According to r2SCAN+D3(BJ)-ATM, Ti2S3 (R-3) (+1.5% uniaxial strain along [11-20]) has an atomic volume of 17.5 Å3/atom.
At the SevenNet-l3i5 (machine-learned potential) level, CdAlAsTe (R3m, No. 160) shows a K_0 of 47 GPa.
At the HSE06 hybrid DFT level, MoTiSe4 (Cmmm) shows a density of states N(E) averaged over approximately E_F ± 0.2 eV of 0.529 states/eV per atom.
According to HISS, C6N6O3 (P21, No. 4) (at 4 GPa) has a computed band gap of 3.88 eV.
According to DFT (PBEsol), Co2PdPtMn8 (C2/m, No. 12) (remark: doubtful) has an enthalpy of formation of -0.05 eV/atom.
At the N12 level, Sn7Ge5Si2 (Cm, No. 8) (remark: doubtful: it includes the strain energy of another functional's geometry) shows an enthalpy of formation of 0.08 eV/atom.
According to HSE06 hybrid DFT, carbon ditelluride (P42/mnm, No. 136) has an effective mass of electrons of 0.57 m0.
At the TM level, K2InBiBr6 (R3) shows an enthalpy of formation of -1.29 eV/atom.